PET-OMAD-S (machine-learned potential) gives BaMgS2 in P4/mmm, no. 123 (remark: doubtful: the cell and its end members may not have kept one structure) a ΔH_mix relative to MgS (Fm-3m) and BaS (Fm-3m) of 344.2 meV atom⁻¹.